{"formula": "c-[C(C(C)(CH3))CCC(CH2)CHCH]* + O* → c-[C(C(C)(CH3))CCC(CH)CHCH]* + OH* on Ru(0001)", "xc": "optB88-vdW//rev-vdW-DF2", "remark": "not checked against measurements", "ΔE_rxn (species adsorbed separately) [eV]": 1.16}
{"formula": "CH3C(O)CC(CH3)O* → CH3C(O)CC(CH2)O* + H* on Mo(110)", "xc": "r2SCAN+rVV10//rev-vdW-DF2", "remark": "not checked against measurements", "ΔE_rxn (species adsorbed separately) [eV]": -0.31}